| Compound | Symmetry | System | Theory | Remark | Result |
|---|---|---|---|---|---|
| α-Al2O3 | R-3c, #167 | O-site Br (Br_{O}), lowest-energy configuration for each charge state | DD-r²SCAN | not checked against measurements | ΔV_rel (q = +1, EF = EV) 16.0 Å3; relaxation volume in charge state +1 with the Fermi level at the conduction band minimum 24.1 Å3; formation energy shift per percent of tensile biaxial (001) strain, q = +1, at EF = EV -338 meV/%; rate of change of the formation energy with uniaxial-stress tensile strain along [100], q = +1, Fermi energy at the valence band edge, lowest value over orientations -143 meV/%; max ∂E_form/∂ε for [100] uniaxial stress, tension positive, maximum taken over orientations, charge state q = +1, εF = VBM -107 meV/% |
| SiO2 on Si(110) | - | Si atom (bonded to 4 Si at 2.36 to 2.64 Å; 2.1 Å from the defect's centre; 6.9 Å into the Si from the interface) at a Si vacancy (charge -2; 6.7 Å into the Si from the interface) in a stack | r²SCAN ΔSCF on HSE06 geometries | atoms' shifts narrowly missed their lab check; one small model of the interface; the frozen core made Si's shifts 12% too large in test molecules | Si 2p BE shift vs. the same atom without the defect -1.01 eV |
| amorphous In-Ga-Zn oxide (In:Ga:Zn = 4:2:3) | - | O atom (bonded to 1 In, 1 Ga and 1 Zn; 2.22 Å from the defect) at interstitial H (charge +1; as a hydroxyl; nearest metals In at 2.6 Å, In at 2.7 Å, Zn at 2.9 Å, In at 3.2 Å and In at 3.3 Å) | r2SCAN meta-GGA | not checked against measurements; a learned potential made the glass; without the cell's charged background, about 0.2 eV higher per unit of positive charge; with the core hole its sign may differ | initial-state O 1s binding energy relative to the average for oxygen in the defect-free film 0.02 eV; initial-state O 1s core-level shift (CLS) from the same atom's binding energy in the pristine structure 0.27 eV |
| a shorted capacitor of wurtzite Al0.67Sc0.33N (0001) between Pt(111) electrodes | - | 8 cation planes thick, ordered alloy with zigzag chains of the rarer cation, fcc Pt strained to fit the film, abrupt single-domain model, with 1/3 N added for each outermost cation at its top interface, polarized toward the top interface, planes counted from the interface that the polarization points away from | r²SCAN+rVV10 | not checked against measurements | PDOS of cation plane 7 at the Fermi level 0.0026 per eV per cation; PDOS of cation plane 8 at the Fermi level 0.016 per eV per cation |
| an isolated pair of neutral Pd and Hg atoms | - | lowest electronic state found, classical scattering by the repulsive part of the potential, by centre-of-mass energy | scalar-relativistic ωB97M-V | not checked against measurements | momentum transfer cross-section σmt at a collision energy of 100 eV 5.67 Å²; momentum transfer cross-section σmt at a collision energy of 300 eV 3.68 Å²; momentum transfer cross-section σmt at a collision energy of 1000 eV 2.11 Å²; momentum transfer cross-section σmt at a collision energy of 3000 eV 1.19 Å² |
| orthorhombic TiSi2 | Fddd, #70 | Co_Ti at the (001) stacking fault, 1/4[110] shift, indexed in the cell with c > a > b | r2SCAN meta-GGA | - | net atomic charge of Co from Bader analysis, site nearest the fault plane -0.15 e; dNN(Co), site closest to fault plane 2.478 Å; Bader charge on Co in the bulk-like region far from the fault -0.14 e; distance between Co and its closest neighboring atom, far from the fault 2.468 Å; defect relaxation volume away from the fault, in the bulk-like region -7.3 Å3 |
| amorphous InGaZnO_x (In/Ga/Zn molar ratio 10/1/1) | - | O atom (bonded to 4 In; 3.85 Å from the defect) at interstitial H (charge -1; as a hydroxyl; nearest metals In at 2.6 Å, Ga at 2.7 Å, In at 2.7 Å, In at 3.1 Å and Zn at 3.2 Å) | r2SCAN meta-GGA | such values missed their lab check; a learned potential made the glass; metals trap two of the electrons, and in HSE06 such forms are almost never as stable as charge +1; includes a lasting rearrangement of the glass | ¹⁷O QCC (C_Q) -1.73 MHz; EFG asymmetry parameter η 0.68 |
| bare Mo(110) | - | bis(ethylcyclopentadienyl)ruthenium adsorbed on a full inhibitor layer of butanal (bound by butanal → C4H7O* + ½ H2; 5.9 per nm²), 1.54 nm² cell | r²SCAN+rVV10 | not checked against measurements | energy of molecular adsorption, with negative values meaning bound -0.61 eV |
| RuAl | Pm-3m | under a constant hydrostatic pressure of 8 GPa, in tension along [100], other stresses relaxed, stress and strain counted from the hydrostatic state | r2SCAN meta-GGA | - | d(Ru–Ru) (most elongated Ru–Ru bond, tensile strain ε = 20%) 3.537 Å |
| SiH4 on an initially clean, non-crystalline HfO2 surface | - | molecular adsorption, coverage 0.84 nm⁻² | ωB97M-V//r²SCAN+rVV10 | not checked against measurements; one small patch, and a learned potential made the glass; at best metastable, as a reacted form is lower in r2SCAN+rVV10 | electronic adsorption energy ΔE_ads, exothermic negative -0.87 eV |
| SiO2 film on (1-100)-oriented 4H-SiC | - | mean line of the regular Si atoms inside the amorphous SiO2 in a stack | PBEsol ΔSCF on HSE06 geometries | one small model of the interface; the frozen core made Si's shifts 12% too large in test molecules; includes this model's interface dipole | Si 2p core-level shift with respect to the mean binding energy in the 4H-SiC interior 2.49 eV |
| non-crystalline InGaZnO4 | - | O atom (neighbours Ga at 1.86 Å (which has 4 O), Ga at 1.88 Å (4 O), Zn at 2.05 Å (5 O)), pristine, quenched model 1, 1 eV broadening, energies calibrated against the measured ZnO peak | LAK with a full core hole on r²SCAN geometries | such values missed their lab check; a learned potential made the glass | oxygen K-edge XAS onset (0.25 Mb cross-section threshold) 532.11 eV; normalized first moment of the O K-edge XAS spectrum over 528–548 eV 538.60 eV; photon energy of the 1st of 2 absorption maxima at the oxygen K edge 534.6 eV; photon energy of O K-edge absorption peak 2 of 2 538.5 eV |
| AlN | - | Al-site Sc (Sc_{Al}), lowest-energy configuration for each charge state | HSE06 hybrid DFT | not checked against measurements | lowest eigenvalue of the elastic dipole tensor in charge state 0 (positive for lattice expansion) 6.5 eV; middle principal value of the elastic dipole tensor Pij at q = 0 (positive = expands the crystal) 10.9 eV; largest principal value of the elastic dipole tensor in charge state 0 (positive for lattice expansion) 10.9 eV |
| reaction Ir(CH2CHCHCH2)(Cp)* + O* → Ir(cyclo[CCHCHCHCH])(CH2CHCHCH2)* + OH* on Ir(111) | - | - | rev-vdW-DF2 | this method missed its lab check; a lower path, on which other bonds change too, may exist | ETS − EIS, with the reactants adsorbed separately as the initial state 0.75 eV |
| NH2 adsorbed on Pt(111) | - | supercell area of 1.29 nm² | r²SCAN+rVV10//rev-vdW-DF2 | the surface itself rearranges | mean formation energy per adsorbate at 7.8 per nm², against NH3(g) and H2(g) 0.11 eV |
| non-crystalline In2O3 | - | In atom (neighbours O at 2.17, 2.18, 2.20, 2.24 and 2.26 Å; nearest metal In at 3.17 Å; 1.98 Å from the defect) at an O vacancy (charge +1; the missing O was bonded to 3 In; nearest metals In at 1.9 Å, In at 2.0 Å, In at 2.9 Å, In at 3.6 Å and In at 3.7 Å) | r2SCAN meta-GGA | not checked against measurements; a learned potential made the glass; it may ionize in a larger cell; this method's Ga and In couplings were 30 to 70% too small in two measured radicals; the isotropic part lacks core polarization; this form is never the stable one in HSE06 | isotropic part of the ¹¹⁵In hyperfine tensor 1369 MHz; principal value of A(¹¹⁵In) with the smallest magnitude 1330 MHz; intermediate-magnitude principal value of the ¹¹⁵In hyperfine tensor 1334 MHz; largest-magnitude principal value of the ¹¹⁵In hyperfine tensor 1441 MHz |
| α-cristobalite SiO2(101) with 4.9 Q³ silanols/nm² | - | C atom (in C12H31AlN3; bonded to 2 H, N and C; C-N 1.51 Å, C-C 1.51 Å; one of 2 alike) of reacted Al(NEt2)3 (turned into C12H31AlN3 (with H from the slab, on O)), coverage = 0.61/nm2 | HSE06 ΔSCF on r²SCAN+rVV10 geometries | not checked against measurements; other products may be lower | core-level C 1s binding-energy shift (relative to C bonded to 2 H, N and C in gaseous Al(NEt2)3) 0.81 eV |
| reaction Ru(tmm)(CO)3* + O* → Ru(CH2C(CH)CH2)(CO)3* + OH* on Ru(0001) precovered with 10.1 O per nm² | - | 1.59 nm² cell, tmm: trimethylenemethane | optB88-vdW//rev-vdW-DF2 | the same calculation in rev-vdW-DF2 missed its lab check on clean surfaces' barriers; the clean surface's cell may differ in width | ΔEa,app (covered − clean), with gas-phase reference states 2.67 eV |
| gas-phase reaction PF2 → PF + F | - | - | PBE0-D3(BJ) | - | BDE at 298 K 488.7 kJ mol⁻¹; ΔS_rxn at 298 K and 1 bar 121 J/(mol K) |
| gas-phase reaction MoO2(iPr-amd)2 → MoO(iPr-amd)2 + O | - | iPr-amd: N,N'-diisopropylacetamidinato | a collision-limit estimate on ωB97M(2)//PBE0-D3(BJ) | not checked against measurements; the functionals disagree widely | upper-limit estimate of log10(k∞ / s⁻¹) at T = 200 °C -41.8; upper-limit estimate of log10(k∞ / s⁻¹) at T = 300 °C -31.4; upper-limit estimate of log10(k∞ / s⁻¹) at T = 400 °C -24.1 |
| dimerized Si(100) (2×1) with a monolayer of Cl, one on each dimer atom | - | surface Si atom (bonded to Cl and 2 Si, and to O of the adsorbate; 1.9 Å below the adsorbate-free surface's top heavy atom) beside reacted HCOOH (inserted into a surface Si-Si bond), coverage = 0.85/nm2 | r²SCAN on r²SCAN+rVV10 geometries | other products may be lower | ground-state QTAIM charge of Si 1.44 e; atoms-in-molecules (AIM) charge on Si with the core vacancy present and its charge counted 0.63 e |
| HF-modified wurtzite ZnO(10-10) (6.0 molecules/nm² adsorbed on the clean surface) | - | removal of one surface atom as H2O(g), 1.34 nm² supercell | HSE06//r²SCAN+rVV10 | not checked against measurements; a rebuilt layer, which a real surface needn't reach; an upper bound | lowest-energy removal cost among the sites examined, any ligands taken off the surface 1.28 eV |
| ligand exchange reaction [Al(H2O)6]³⁺ + H2NSO3⁻ → [Al(H2NSO3)(H2O)5]²⁺ + H2O in water | - | ligand, in any protonation state: sulfamate | ωB97M-V/SMD//B3LYP-D4 with 12 explicit outer waters plus a DLPNO-CCSD(T) correction found without them | the same calculation in ωB97M-V/SMD missed its lab check; the method's mean absolute error on like measurements is 2.3 log units | decadic logarithm of the complexation constant at 25 °C -1.6 |
| gaseous [Y(tBu)3]2 | - | - | PBE0-D3(BJ) | - | total dipole moment 0.94 D; HOMO energy level -5.32 eV; calculated E_LUMO − E_HOMO 4.89 eV; E_ZPE 1886.5 kJ mol⁻¹; standard-state entropy at 298 K 957 J/(mol K); harmonic wavenumber of the strongest infrared band 2951 cm-1 |
| LiBi | P4/mmm | r2SCAN structure | DFT (PBEsol) | - | Sharvin conductance per unit area through the (001) plane 0.437 ×10¹⁵ S/m²; Sharvin conductance per unit area through the (100) plane 0.750 ×10¹⁵ S/m²; Sharvin conductance per unit area through the (110) plane 0.847 ×10¹⁵ S/m²; Sharvin conductance per unit area through the (101) plane 0.698 ×10¹⁵ S/m²; Sharvin conductance per unit area through the (111) plane 0.817 ×10¹⁵ S/m² |
| gas-phase reaction SbMe2(SiMe3) → SbMe2 + SiMe3 | - | - | ωB97M(2)//PBE0-D3(BJ) | - | BDE at 298 K 257.2 kJ mol⁻¹ |
| CCCCC* on Si-terminated NiSi2(111) | - | - | rev-vdW-DF2 | this method missed its lab check | energy of formation from CH4(g) and H2(g) 10.78 eV |
| the reaction CH2NCH* → CH2N* + CH* on Mo/Si-terminated tetragonal MoSi2(110) | - | - | harmonic transition-state theory on rev-vdW-DF2 | this method missed its lab check on barriers | 200 °C forward rate constant, log10(k/s⁻¹) 4.2; 300 °C forward rate constant, log10(k/s⁻¹) 5.9; 400 °C forward rate constant, log10(k/s⁻¹) 7.0; log10 of the site-normalized backward rate constant in s⁻¹ at unit coverages, 300 °C -6.0 |
| amorphous InGaZnO_x (In/Ga/Zn molar ratio 3/1/2) | - | O atom (bonded to 1 In and 2 Zn at 1.87 to 2.00 Å), undefected host, quenched structure no. 5 | LAK on r²SCAN geometries | such values missed their lab check; a learned potential made the glass | ¹⁷O QCC (C_Q) 3.58 MHz |
| gas-phase reaction ZnH(nPr) → ZnH + nPr | - | - | ωB97M(2)//PBE0-D3(BJ) | the same calculation in ωB97M-V missed its lab check | BDE at 298 K 293.0 kJ mol⁻¹ |
| the gas-phase reaction TaF5 + H2O → TaF4(OH) + HF | - | - | transition-state theory on CCSD(T)//PBE0-D3(BJ) | not checked against measurements; the saddle lies below the separated products; the barrier from the reactants' complex may be much higher | lg(k′/s⁻¹) at 200 °C and 100 Pa coreactant partial pressure, pseudo-first-order 2.3; lg(k′/s⁻¹) at 300 °C and 100 Pa coreactant partial pressure, pseudo-first-order 2.4; lg(k′/s⁻¹) at 400 °C and 100 Pa coreactant partial pressure, pseudo-first-order 2.5 |
| chlorine segregated at the Mo(110)∥Si-terminated 3C-SiC(111) coincidence interface | - | one impurity atom per 0.84 nm², near-coincidence match of 6:5 surface cells, in-plane rotation 19.5°, misfit accommodated by straining SiC 2.3% and 0.2% | r2SCAN meta-GGA | not checked against measurements; an idealized interface, with no sites tried inside the SiC | ΔE_seg^s, bulk Mo substitutional site → Mo fracture surface (negative if segregation is favored) -6.53 eV |